First-principles data

clean (111)B surface of InAs with 2×2 reconstruction, reaction In(CH3)3(g) → In(CH3)2* + CH3* (dissociative adsorption) at two atoms of one trimer (bare As and bare As), periodic surface cell, 1.92 nm² by r2SCAN+rVV10 → transition-state interatomic distance of the In–As bond made in the reaction 2.80 Å, transition-state interatomic distance of the C–As bond made in the reaction 2.43 Å, transition-state interatomic distance of the In–C bond broken in the reaction 2.49 Å, lower bound on the TS imaginary frequency 160 cm⁻¹